First-principles data

Li3SbS4 (P-43m) (+0.5% biaxial strain in the (001) plane) was studied in r2SCAN, where its theoretical direct gap E<sub>g</sub>,dir equals 1.720 eV.
Sr2ScO3Cl (P4/nmm) was studied in MS1, where its theoretical direct gap E<sub>g</sub>,dir equals 4.918 eV.
PbCdSTe (R3m) was studied in HSE06, where its theoretical direct gap E<sub>g</sub>,dir equals 2.034 eV and its orientationally averaged effective hole mass (harmonic average) equals 0.498 mₑ.
t-HfO<sub>2</sub> (-1.2% biaxial strain in the (100) plane) was studied in SCAN+rVV10, where its theoretical direct gap E<sub>g</sub>,dir equals 5.281 eV. In the lab, unstrained HfO2 (phase not stated) shows a smallest direct gap of 5.9 eV.